Task: estimate the r²SCAN+rVV10 result for a surface Hf atom (bonded to 5 O, and to F of the adsorbate; 1.3 Å below the adsorbate-free surface's top heavy atom) beside reacted NF3 (split into NO (with O from the slab, on O) and 3 × F (on Hf)) on monoclinic HfO2(001) hydroxylated to 7.6 bridged OH groups/nm² (areal coverage of 0.95 per square nanometer) (remark: other products may be lower).
Answer: shortest Hf–O bond 1.94 Å, maximum Hf–O bond length 2.18 Å and interatomic distance of the Hf-F bond (substrate to adsorbate) 2.13 Å